Computed values

TASK run on Al3B2Sb5 in R3m, rhombohedral (remark: doubtful: the gap is so narrow that the bands may be crossed or inverted) finished: computed smallest direct gap = 0.024 eV